First-principles data

DFT (r2SCAN) run on M'-type ytterbium tantalate finished: heat of formation = -3.36 eV per atom
G0W0@HSE06 with spin-orbit coupling run on Mg2In2Te5 in P-3m1 finished: E_inv (G0W0, negative for inverted bands) = 1.25 eV, energy margin of the class assignment at the G0W0 level = 1.25 eV
r2SCAN+rVV10 run on Cd₄MnTe₅ in I4̄m2 finished: heat of formation = -0.52 eV per atom
r2SCAN, of the electrons alone, at long wavelengths run on alpha-quartz SiO2 in P3221 finished: index of refraction (n) = 1.556, birefringence Δn = 0.010 [measured: refractive index 1.544 (quartz, optical frequencies), size of the birefringence 0.009 (quartz (amethyst), single crystal)]
hybrid DFT (HSE06) run on LiAsTeO6 in P312 finished: calculated E_g = 4.71 eV
derived from ABINIT (r2SCAN) and from the RPA on formation and cohesion (on r2SCAN's orbitals) run on SrPdSb in Pnma finished: RPA–DFT formation energy discrepancy = 0.028 eV per atom
r2SCAN+U run on Mn₇F₁₆ in R3̄, (022̄1) surface plane finished: surface energy per unit area = 0.55 J m-2
DFT (r2SCAN) run on KGaH₄ (potassium gallium hydride) in Pnma, (001) surface plane finished: ionization potential (IP) = 6.59 eV
DFT (r2SCAN) run on RhCu8 in I4/mmm finished: heat of formation = 0.01 eV per atom
DFT (HSE06) run on TiTaO₄ in I4₁md, start: HSE06 finished: E_g (HSE06 starting point for G₀W₀) = 2.07 eV
r2SCAN+rVV10 run on BeAl₂SiN₄ in I4̄2m finished: shear modulus of elasticity = 149 GPa, modulus of elasticity = 365 GPa
r2SCANh run on spinel ZnIn2O4 in Fd-3m finished: net spin moment = 0.00 μB/atom